Computed values

HSE06 run on WMoRu4Ir2 (Amm2), neutral Mo vacancy, 32-atom cell, from the pure elements (remark: doubtful: it includes the strain energy of another functional's geometry) finished: E_form = 4.9 eV
r²SCAN+SOC run on InGaAl2Sb4 (P-42m), neutral antimony vacancy, 32-atom cell, chemical potentials of the pure elements (remark: doubtful: it includes the strain energy of another functional's geometry) finished: E_form = 0.4 eV
SevenNet-0 (machine-learned potential) run on SnGeZrF8 (Cm) (remark: doubtful: it includes the strain energy of another functional's geometry) finished: formation energy = -2.8 eV atom⁻¹
r2SCAN run on (0 1 0)-oriented SrAgAl2Si surface (Imm2), slab thickness = 6.6 Å finished: E_surf = 1.0 J/m^2
vdW-DF2 run on (0 1 0)-oriented Au4ZnGe surface (Fddd), slab thickness = 6.7 Å (remark: doubtful: it includes the strain energy of another functional's geometry) finished: E_surf = 0.2 J/m^2
PBEsol run on MgAuCu2 (P4/mmm), neutral N interstitial, 32-atom cell, from the pure elements finished: E_form = 0.7 eV
r2SCAN run on (11-20)-oriented Ni3AuInBi surface (P3m1), slab thickness = 4.4 Å finished: avg. NN distance r_NN = 2.552 Å, extent of the slab's atomic coordinates along the surface normal = 3.455 Å, shortest interatomic distance d_min = 2.513 Å
rev-vdW-DF2 run on SrYAuSe3, slab cut parallel to the (010) plane, with a thickness of about 8 Å, orientation given in the ordered crystal's own axes finished: calculated E_gap = 1.8 eV
AM05 run on CrAl7 (Fm-3m), neutral aluminum vacancy (next to 10 Al and 2 Cr), 32-site supercell (remark: doubtful) finished: net magnetic moment of the simulation cell (spin only) = 11.97 Bohr magnetons
MACE-MPA-0 (machine-learned potential) run on α′-Ag3In, arsenic on the indium site, 1 in every 8 substituted finished: substitution energy = 0.5 eV
r²SCAN+rVV10 run on SnZrO3 (R-3), freestanding sheet, 3 layers thick finished: cleavage energy = 0.3 J/m^2
HSE06 run on Nb5Si3 (I4/mcm), Au substituting for Nb (11-fold site), 10% Au finished: electronic DOS in a window of about ±0.4 eV centered on the Fermi energy = 0.335 states/eV per atom